Calculated properties

When CoMnF6 (P-1) is calculated with r2SCAN+U, the formation energy is -2.47 eV per atom.
We ran HSE on NaBaTaReO6 (P4_2/mmc) and found that its formation energy is -2.43 eV per atom.
We ran r²SCAN on SrNiF6 (P2/c) (NM calculation) and found that its formation energy is -2.72 eV per atom.
When YMgGaO4 (P-1) is calculated with r²SCAN, the formation energy is -2.98 eV per atom.
We ran r2SCAN+rVV10 on LaMg3InAs4 (R3m) and found that its formation energy is -0.90 eV per atom.
We ran r2SCAN+U on BaFe2TiO6 (R3m) and found that its formation energy is -2.53 eV per atom.
We ran r²SCAN on SrRh2Ge4 (Pnma) and found that its formation energy is -0.50 eV per atom.
We ran r²SCAN on Y2AgV9S18 (C2/m) and found that its formation energy is -1.30 eV per atom.
We ran r²SCAN on Lu2Co3NiTl2 (Pmm2) and found that its formation energy is -0.18 eV per atom.
We ran r²SCAN on SrAl3Ge2 (R-3m) and found that its formation energy is -0.36 eV per atom.
When K8Os3Nb5O24 (I4/mmm) is calculated with r²SCAN, the formation energy is -2.29 eV per atom.
When Nb2MoZn6 (Cmmm) is calculated with r²SCAN, the formation energy is -0.11 eV per atom.